DFT results

1. alpha-gallium nitride, Mn incorporated on the Ga sublattice complexed with Be in an interstitial position (Mn_Ga–Be_i), in its lowest form at each charge: hybrid DFT (HSE06) (remark: the pair may not be bound; a charge isn't stable at this strain; not checked against measurements) formation enthalpy change of the defect in charge state +3 with +2% equibiaxial strain in the (001) plane, Fermi energy at the valence-band edge -46 meV
2. Ga+V co-substituted HfO2 with the tetragonal P42/nmc structure (cation-site fractions: 9.38% Ga, 9.38% V), stress-free, one quasi-random Hf26Ga3V3O64 cell: HSE06 on r²SCAN+rVV10 geometries (remark: not checked against measurements; the tetragonal cell is distorted, and is tetragonal only on average) energy of the highest filled state with respect to the polar Pca2_1 phase's, with the anions as the alignment reference -0.06 eV, conduction band minimum relative to that of the polar Pca21 phase (aligned at the anions) 0.43 eV
3. Al2O3/4H-SiC(0001) interface with one nearby C atom replaced by Si, 0.5 Å into the 4H-SiC from interface 2, the C face, (000-1), of 4H-SiC against Al2O3, at a site bonded to 1 O + 3 Si: hybrid DFT (HSE06) (remark: one site in one model; involves a charge that breaks a bond of the interface's own; this method missed its lab check) Fermi contact coupling of 29Si at the atom carrying the most spin, charge state -1 -13.7 MHz
4. amorphous oxide with a metal composition of In:Ga:Zn = 2:1:1, Zn atom (bonded to 3 O and 1 H; to 4 O without the defect; 1.64 Å from the defect) at an O vacancy holding one H (charge -1; as H on metal; the missing O was bonded to 1 Ga and 2 Zn; nearest metals Zn at 1.6 Å, Ga at 1.6 Å, Zn at 2.6 Å, Zn at 2.7 Å and Zn at 3.4 Å): DFT (r2SCAN) (remark: such values missed their lab check; a learned potential made the glass; it may ionize in a larger cell; metals trap two of the electrons, and in HSE06 such forms are almost never as stable as charge +1) QCC C_Q for Zn-67 14.4 MHz, electric field gradient asymmetry parameter 0.15
5. monoclinic HfO2, substitutional Tc impurity at the Hf site, charge -1, spin 1, about C1 symmetry, nucleus: Hf with 7 O at 2.04 to 2.24 Å, 3.15 Å from the atom with the most spin: hybrid DFT (HSE06) (remark: hardly checked against measurements for such a metal; the isotropic part lacks core polarization) ¹⁷⁷Hf isotropic hyperfine parameter a_iso 9.74 MHz, ¹⁷⁷Hf anisotropic hyperfine parameter b (A∥ = a + 2b) -0.26 MHz
6. h-boron nitride, antisite N on the B sublattice complexed with O incorporated on the N sublattice (NB–ON), at the measured lattice, charge 0, Cs symmetry, atom: the defect's O, with 2 B as neighbours: DFT (r2SCAN) on-site force constant along the stiffest axis (all other atoms fixed) 50.8 eV/Å², on-site force constant along the intermediate principal axis (all other atoms fixed) 26.9 eV/Å², on-site IFC (softest axis, other atoms fixed) 8.66 eV/Å²
7. dimer-reconstructed Si(100)-(2×1) surface with each dimer atom capped by one H, etch step (*Si)2SiBr2 + Br(g) → (*Si)SiBr3 + *Si• (Br• breaking the Si-Si back bond; once the site has reacted with 1 HBr), 1.18 nm² cell: rev-vdW-DF2//r²SCAN+rVV10 (remark: not checked against measurements; the path was followed in a higher electronic state; without the halogen atom's spin-orbit coupling) energy of the product relative to the separated reactants -1.31 eV
8. RuCl2(CO)3* → RuCl2(CO)2* + CO* on Ru(0001) precovered with 11.8 Si atoms/nm², 1.02 nm² cell: harmonic transition-state theory on r²SCAN+rVV10//rev-vdW-DF2 (remark: the same calculation in rev-vdW-DF2 missed its lab check on clean surfaces' barriers; the layer has a lower arrangement that the search missed; the barrier may be too high, as the path starts above the reactants' lowest state; the surface itself rearranges; the layer rearranges into a lower form than its reference; may be too fast, as any rise to the separated fragments isn't counted) log10 of the fraction of gas-phase collisions with the surface that lead to reaction at 300 °C 0.0
9. an intermediate of the gas-phase ligand exchange Pt(CH3)2(cod) + SiH2Cl2 → PtH(CH3)(cod) + SiHCl2CH3, singlet, whose only reacting bonds are the old Pt-C and the new Pt-H; cod: 1,5-cyclooctadiene: PW6B95-D3(BJ)//ωB97X-D3(BJ) (remark: not checked against measurements) enthalpy at 298 K with respect to the infinitely separated reactants -14.1 kJ/mol
10. niobium monocarbide (NbC) in Fm-3m, cubic, Sb incorporated on the C sublattice (SbC), rich limits set by the pure elements or spontaneous vacancies, ignoring other compounds: optB86b-vdW on r²SCAN geometries (remark: not checked against measurements) defect formation energy of dissolved Sb, Nb-rich chemical potentials, bulk Sb reference 6.83 eV, defect formation energy of dissolved Sb, C-rich chemical potentials, bulk Sb reference 6.95 eV
11. cubic yttria in Ia-3, cubic, Hf incorporated on the Y sublattice complexed with N incorporated on the O sublattice (HfY–NO), charge -1, C1 symmetry: DFT (r2SCAN) N-Hf bond distance at the defect site 2.034 Å, total spin moment m_spin 1 μB
12. zinc-blende GaAs in F-43m, C on As's site next to a vacancy of As, charge -1, spin 1/2, about C1 symmetry, nucleus: Ga with 4 As at 2.45 to 2.48 Å, 4.09 Å from the atom with the most spin: DD-PBE0 on HSE06 geometries (remark: this charge is never the stable one) spin-up minus spin-down electron count in the atom's Voronoi cell 0.029 electrons
13. O vacancy near the SiO2/4H-SiC interface on the polar basal-plane faces, 3.1 Å into the amorphous SiO2 from interface 1, the Si face, (0001), of 4H-SiC against SiO2, total charge 0, reaction: Si-Si + a free H atom → Si• + H-Si, or a bridge of H: hybrid DFT (HSE06) (remark: one path at one site in one model; not checked against measurements) TS energy relative to the neutral site and a gas-phase H atom 1.19 eV, product-state energy relative to the neutral site and a H atom in vacuum -0.86 eV
14. the transition state of the gas-phase oxidative addition Cu(hfac) + H2O → CuH(hfac)(OH), singlet path; hfac: hexafluoroacetylacetonate: ωB97X-D3(BJ) d(O–H) of the breaking bond 1.75 Å, order of the breaking oxygen-hydrogen bond from Mayer analysis 0.20, length of the forming Cu–O bond 1.77 Å, Mayer bond order between the bond-forming Cu and O atoms 0.94, length of the forming Cu–H bond 1.42 Å, Mayer bond order between the bond-forming Cu and H atoms 0.72
15. InSb (F-43m) with Be on 3.12% of the In sites (4.5×10²⁰ cm⁻³), periodic array of neutral dopants, at the undoped r2SCAN+rVV10 lattice, no spin-orbit coupling: DFT (r2SCAN) (remark: the same calculation in HSE06 missed its lab check) calculated band gap change of the undoped host at the same hole concentration in a jellium background 0.004 eV, increase in the absorption threshold energy on adding the same number of holes to the undoped host in jellium 0.407 eV, conductivity effective mass of the undoped host with an equal hole concentration in jellium 0.377 m0, unscreened free-carrier plasma energy of the dopant-free host under p-type jellium doping to the same carrier concentration 1.28 eV
16. wurtzite zinc oxide, Bi incorporated on the Zn sublattice (BiZn), charge +2, spin 1/2, about C3v symmetry, nucleus: O with 4 Zn at 1.92 to 1.98 Å, 3.15 Å from the atom with the most spin, mean of 6 alike: hybrid DFT (HSE06) ¹⁷O isotropic hyperfine coupling constant -2.57 MHz, axial component of the ¹⁷O hyperfine tensor, (A∥ − A_iso)/2 -0.85 MHz, ¹⁷O CQ -0.39 MHz, asymmetry parameter η 0.12, spin-up minus spin-down electron count in the atom's Voronoi cell 0.005 electrons, l = 1 component of the spin population in the atom's PAW sphere 0.004 electrons
17. ZrSi2 in Cmcm, S trapped at a vacancy of Zr, S next to 2 Si and 5 Zr, host Si displaced off the lattice sites, including the vacancy's formation, S taken from H2S with release of H2, removed Zr referred to the pure element: DFT (r2SCAN) (remark: not checked against measurements) E_sol (no ZPE) 4.66 eV, ZPE-corrected solution energy 4.56 eV
18. zinc- and titanium-codoped wurtzite AlN, with 8.33% and 8.33% of cation sites occupied, respectively, (0001) film at +1% biaxial strain, one quasi-random Al40Zn4Ti4N48 cell, uniform polarization reversal through the layered hexagonal structure: DFT (r2SCAN) (remark: not checked against measurements) barrier height for polarization switching 293.4 meV per formula unit, energy of the polarization-reversed state with respect to the starting state, for a fixed dopant arrangement 3.6 meV per formula unit, spontaneous polarisation along c, taken as half the switched charge 125.5 μC cm⁻²
19. a-InGaO (In:Ga = 3:1), In atom (bonded to 6 O at 2.07 to 2.37 Å), defect-free, quenched sample 7: HSE06 on r²SCAN geometries (remark: such values missed their lab check, which had only other elements; a learned potential made the glass) nuclear quadrupole interaction constant C_Q(¹¹⁵In) -207 MHz
20. cobalt (Co) in P63/mmc, hexagonal, (4-1-30) face, unreconstructed, terrace ending in a close pair of planes, vicinal to (10-10), lowest-energy edge termination in PBEsol, whose least coordinated atom is Co with 7 neighbours: LDA on rescaled PBEsol geometries (remark: not checked against measurements) surface energy 3.19 J m-2; vs experimental value: Co (phase not stated): mean surface energy 2.282 J/m² (high temperature, printed temperature unit doubtful)
21. molybdenum (Mo) in Im-3m, cubic, randomly distributed substitutional Br on Mo sites, 3.0 per 100 lattice sites: r²SCAN on PBEsol geometries approximate Mo share of the projected DOS at the Fermi level 99 %, approximate Br share of the projected DOS at the Fermi level 1 %
22. reaction SiH2I2* → SiH2I* + I* on Si-terminated TaSi2(10-12) precovered with 7.9 CH3O per nm², 1.53 nm² cell: harmonic transition-state theory on rev-vdW-DF2 (remark: this method missed its lab check on clean surfaces' barriers; the surface itself rearranges; the layer rearranges into a lower form than its reference; an adsorbed state may be short-lived; it may split as it lands; the layer has a lower arrangement that the search missed; counts from the reactant's rearranged layer; the top may be too high, as its layer is in a higher form than the reactant's; the search may have missed a lower arrangement of the layer; may include a further rebuilding of the surface; the barrier may be far too high, as the top wasn't joined to the reactant; no saddle, as the path falls straight to the products; further bonds break past the saddle) log10 of the forward rate coefficient in s⁻¹ at 200 °C -1.2, log10 of the forward rate coefficient in s⁻¹ at 300 °C 1.0, log10 of the forward rate coefficient in s⁻¹ at 400 °C 2.5
23. amorphous Si40O70 cell representing SiOₓ at x = 1.75, reaction Si-Si + HCl → Si-Cl + H-Si of one molecule with one Si-Si bond, at one 2.3 Å bond picked for a low product, with the attacked Si bonded to 3 O and 1 Si, and the leaving Si to 3 O and 1 Si at angles of 110°, 110° and 111° to the bond, with the molecule beside it, before it reacts: r²SCAN+rVV10 (remark: the glass is a bond-switching model) Bader effective charge of the Si being attacked 2.67 e, Bader charge of the leaving silicon 2.24 e, partial charge (Bader) on the molecule's Cl -0.33 e, q_Bader(transferred H) 0.33 e
24. hydroxylated monoclinic ZrO2(-111), with 4.5 bridging OH per nm², reaction O-H* + AlEt3 → O-AlEt2* + C2H6 (first ligand exchange), 1.33 nm² cell: r²SCAN+rVV10 ZPVE correction to ΔE‡ referenced to the adsorbed reactants -0.09 eV, vibrational zero-point contribution to the saddle-point energy relative to the reactants at infinite separation -0.06 eV, ΔZPE (separated reactants → separated products) 0.03 eV